Simulation summary

With DFT-HSE06, we obtain for the In₅Pt(100) surface in I4/mcm (slab thickness = 10.5 Å) a calculated E_gap of 0.0 eV.

With DFT-r2SCAN, we obtain for a neutral Ca-site vacancy (site 2 of 2) in Ca₃MgO₄ in P4/mmm (32-atom simulation cell) a calculated maximum gap around the Fermi energy of 4.175 eV and a calculated HOMO-LUMO gap of 0.000 eV.